Simulation summary

rev-vdW-DF2 run on Ga2TeS4 in C2/m (remark: doubtful: the cell and its end members may not have kept one structure) finished: ΔE_mix vs. C2/m Ga2Te5 and C2/m Ga2S5 = -125.5 meV/atom